First-principles data

Pt2Pd5 (space group C2/m), +1% biaxial strain in the (001) plane | SevenNet-l3i5 (machine-learned potential) | volume 16 Å³ per atom